When the (110) surface of Ga3AsSb2 [Cmc21] (4.1 Å film) is calculated with PBEsol, the surface energy per unit area is 0.45 J/m^2. When a (010)-oriented surface of monoclinic Si<sub>5</sub>C<sub>3</sub> [Cm] (8.0 Å thin film) is calculated with PET-MAD-S 1.6 (machine-learned potential) (remark: doubtful: the cells may differ in a second way, such as a distortion that only some of them made, so their differences needn't come from the stated change), the surface energy per unit area is 1.26 J/m^2.